Simulation summary

formula; symmetry; system; theory; remark; result
Co3 Ni1 Si8; Pm3̄m, No. 221; uniaxial [001] strain of +1.6%; PET-MAD-S 1.6 (machine-learned potential); -; "strain energy 1.242 meV atom⁻¹; tension-positive uniaxial stress 2.054 GPa"
B2 Co1 Fe3; Fmm2, No. 42; (010) biaxial strain, ε∥ = +1.6%, ε⊥ = 0; PET-OMat-S (machine-learned potential); -; "strain energy 7.428 meV atom⁻¹; half-trace of the in-plane stress tensor (compression negative) 7.978 GPa"
Ba1 O18 W6; P6mm, No. 183; (0001) biaxial strain, ε∥ = +3%, ε⊥ = 0; GGA-PBEsol; doubtful; strain energy 33.82 meV atom⁻¹
Cu2WS4; -; sheet, +2% biaxial strain in its plane; r²SCAN; -; "strain energy 5.901 meV atom⁻¹; mean normal membrane stress (tension positive) 1.158 N/m"
ordered MoS₀.₅Se₁.₅; -; 2D sheet, uniaxial Δa/a0 = +3.2%, with a the shortest lattice vector; LDA; -; "strain energy 10.64 meV atom⁻¹; uniaxial stress (tension positive) 3.401 N/m"
21R-silicon carbide; -; under biaxial strain of +0.8% in the (0001) plane; PET-OMat-S (machine-learned potential); -; "strain energy 2.311 meV atom⁻¹; half-trace of the in-plane stress tensor (compression negative) 4.367 GPa"
Zr3Al3C5; P63/mmc; -0.5% uniaxial strain along [1-100]; PET-OMat-S (machine-learned potential); -; "strain energy 0.328 meV atom⁻¹; tension-positive uniaxial stress -1.724 GPa"
ordered Ba₀.₅Ca₀.₅F₂; R3̄m, No. 166; under biaxial strain of -0.75% in the (112̄0) plane; GGA-PBEsol; -; "strain energy 0.558 meV atom⁻¹; half-trace of the in-plane stress tensor (compression negative) -0.702 GPa"
Rh3 W1; P6₃/mmc, No. 194; under biaxial strain of +1% in the (0001) plane; SevenNet-l3i5 (machine-learned potential); -; "strain energy 3.771 meV atom⁻¹; half-trace of the in-plane stress tensor (compression negative) 4.046 GPa"
Cr1 N6 Nb3 Ti2; P3m1, No. 156; +2% [112̄0] uniaxial strain, lateral dimensions fixed; PET-OMat-S (machine-learned potential); -; "strain energy 5.164 meV atom⁻¹; tension-positive uniaxial stress 7.929 GPa"
vacancy-ordered double perovskite cesium hexachlorostannate; Fm3̄m, No. 225; under biaxial strain of -1.2% in the (001) plane; r²SCAN; -; "strain energy 0.570 meV atom⁻¹; half-trace of the in-plane stress tensor (compression negative) -0.247 GPa"
cuprite-type silver oxide; -; uniaxial [110] strain of +1.6%; GGA-PBE; -; "strain energy 0.031 meV atom⁻¹; tension-positive uniaxial stress 0.055 GPa"
ordered In₀.₅Ga₀.₂₅Al₀.₂₅N; Pm, No. 6; under biaxial strain of +1% in the (010) plane; GFN1-xTB (tight binding); -; "strain energy 1.419 meV atom⁻¹; half-trace of the in-plane stress tensor (compression negative) 1.534 GPa"
Cl2 Cs1 I1 Ti1; P4/mmm, No. 123; -2.25% [100] uniaxial strain, lateral dimensions fixed; PET-OMat-S (machine-learned potential); -; "strain energy 2.323 meV atom⁻¹; tension-positive uniaxial stress -1.112 GPa"
Mo1 S6 Ti1 W1; -; 2D sheet, uniaxial ΔL/L0 = -1% along the in-plane direction orthogonal to a shortest lattice vector; GGA-PBE; -; "strain energy 1.124 meV atom⁻¹; uniaxial stress (tension positive) -1.124 N/m"
RbMg2AsSe; I-4m2; -1.5% biaxial strain in the (001) plane; PBEsol+D3; -; "strain energy 3.195 meV atom⁻¹; half-trace of the in-plane stress tensor (compression negative) -1.142 GPa"
rhombohedral aluminum carbide; R3̄m, No. 166; under biaxial strain of +1.5% in the (112̄0) plane; GGA-PBEsol; -; "strain energy 5.585 meV atom⁻¹; half-trace of the in-plane stress tensor (compression negative) 5.150 GPa"
BaCaTi2O6; Pmm2; +3% uniaxial strain along [010]; GGA-PBE; -; "strain energy 5.498 meV atom⁻¹; tension-positive uniaxial stress 4.685 GPa"
lithium hexafluorozirconate; P3̄1m, No. 162; (0001) biaxial strain, ε∥ = +1%, ε⊥ = 0; CHGNet 0.3.0 (machine-learned potential); -; "strain energy 0.869 meV atom⁻¹; half-trace of the in-plane stress tensor (compression negative) 1.127 GPa"
Ba3Si6N2O12; P-3; +2% uniaxial strain along [1-100], other dimensions held; GGA-PBEsol; -; "strain energy 2.410 meV atom⁻¹; tension-positive uniaxial stress 3.106 GPa"
Ge1 P2 Pb1; P3m1, No. 156; under biaxial strain of -3.6% in the (0001) plane; r2SCAN+D3(BJ); -; "strain energy 31.11 meV atom⁻¹; half-trace of the in-plane stress tensor (compression negative) -5.348 GPa"
Ga1 In2 O6 Sc1; R3, No. 146; under biaxial strain of -1.5% in the (101̄0) plane; GGA-PBEsol; -; "strain energy 4.654 meV atom⁻¹; half-trace of the in-plane stress tensor (compression negative) -3.965 GPa"
hcp copper; P6₃/mmc, No. 194; under biaxial strain of +2.4% in the (112̄0) plane; r²SCAN; doubtful; strain energy 9.852 meV atom⁻¹
cubic SrTiO3; Pm-3m; +1.6% uniaxial strain along [110]; r2SCAN+rVV10; -; "strain energy 2.698 meV atom⁻¹; tension-positive uniaxial stress 4.763 GPa"
Ag2CuAl; P3m1; +1.6% uniaxial strain along [11-20]; EAM (force field); -; "strain energy 1.177 meV atom⁻¹; tension-positive uniaxial stress 1.438 GPa"
La1 O8 Ta2 Y1; C2, No. 5; (001) biaxial strain, ε∥ = +1.5%, ε⊥ = 0; SevenNet-0 (machine-learned potential); -; "strain energy 5.047 meV atom⁻¹; half-trace of the in-plane stress tensor (compression negative) 3.855 GPa"
15R-zinc sulfide; -; under biaxial strain of -3% in the (0001) plane; PET-OMAD-S (machine-learned potential); -; "strain energy 17.73 meV atom⁻¹; half-trace of the in-plane stress tensor (compression negative) -5.030 GPa"
Ge1 Si1 Sn1; C2/m, No. 12; under biaxial strain of -0.5% in the (001) plane; SevenNet-l3i5 (machine-learned potential); -; "strain energy 0.364 meV atom⁻¹; half-trace of the in-plane stress tensor (compression negative) -0.450 GPa"
ordered In₀.₅Ga₀.₅As; Cm, No. 8; under biaxial strain of -1% in the (001) plane; GGA-PBEsol; -; "strain energy 2.096 meV atom⁻¹; half-trace of the in-plane stress tensor (compression negative) -1.276 GPa"
N2 Nb1 V1; P3m1, No. 156; uniaxial [11̄00] strain of +1%; PET-MAD-S 1.6 (machine-learned potential); -; "strain energy 0.357 meV atom⁻¹; tension-positive uniaxial stress 1.140 GPa"
Ge1 O6 Si2; C2, No. 5; +3% [100] uniaxial strain, lateral dimensions fixed; GGA-PBE; -; "strain energy 2.749 meV atom⁻¹; tension-positive uniaxial stress 2.166 GPa"
cubic barium zirconate; -; uniaxial [111] strain of +2.4%; PET-MAD-S 1.6 (machine-learned potential); -; "strain energy 5.582 meV atom⁻¹; tension-positive uniaxial stress 4.998 GPa"